Pt2SSe3 [Pm] by r²SCAN+rVV10 (remark: doubtful: it relaxed to a cell whose proportions differ from the given one's by over 8%) -> electronic density of states near the Fermi level (within about 0.4 eV) 0.120 states/eV per atom
Al2AsSb [P-4m2], (100) surface, 10.6 Å film by PET-MAD-S 1.6 (machine-learned potential) -> specific surface energy 0.71 J/m²